We ran PBE0 on CuGa5Se8 in P-42m (on the lattice of CuIn5Se8) and found that its theoretical minimum direct energy gap is 1.778 eV.

When ordered Sc0.5In0.5N in P4/mmm is calculated with WC, the theoretical energy band gap is 0.40 eV.

When ordered Sn0.5Ge0.5AlO3 in R3 (-1.2% biaxial strain in the (0001) plane) is calculated with WC, the theoretical minimum direct energy gap is 2.064 eV.

When LiGaO2 in P4mm is calculated with HSE06, the theoretical minimum direct energy gap is 2.054 eV. Experiment gives LiGaO2 (Pna21) a band gap of 5.2 eV.

When ZrMnNi2 in Pm (on the lattice of ZrTiNi2) is calculated with PBEsol, the density of states within about 0.2 eV of the Fermi energy is 0.808 states/eV per atom, the average electron speed at the Fermi level is 2.513 10⁵ m/s, the spin polarisation of the electronic states near the Fermi level is -12.32 % and the highest spin moment of any atom is 3.479 μ_B.

We ran PBE on Ni5Au8Cu2 in Immm and found that its formation energy per atom is 0.06 eV per atom.

We ran GFN1-xTB (tight binding) on Mo4SSe7 in Pm (+2% uniaxial strain along [100]) (remark: doubtful: it relaxed to a cell whose proportions differ from the given one's by over 8%) and found that its atomic volume is 20.2 Å³ per atom.

When Nb2AsP in Imm2 (+2% biaxial strain in the (001) plane, other dimensions held) is calculated with PBE, the lowest ω_opt(Γ) (< 0 if imaginary) is 147.4 cm-1.

When ordered W0.5Mo0.5GeSi in P4mm is calculated with LAK, the density of states within about 0.2 eV of the Fermi energy is 0.076 states/eV per atom.

We ran PET-MAD-S 1.6 (machine-learned potential) on ordered In0.2Ga0.4Al0.4P in R3m and found that its bulk modulus B_0 is 76 GPa.

When a sheet of W2Mo2S7Se (+2% biaxial strain in its plane) is calculated with PBE (remark: doubtful), the ionization potential is 5.54 eV.

We ran PET-MAD-S 1.6 (machine-learned potential) on ordered RuGe0.25Si0.75 in R3 and found that its elastic stiffness c44 is 63.64 GPa, its Hill-averaged Poisson ratio is 0.309, its isotropic aggregate V_P is 5.377 km/s, its transverse wave speed c_T in a polycrystalline solid is 2.827 km/s and its elastic Debye temperature θ_D is 396.1 K.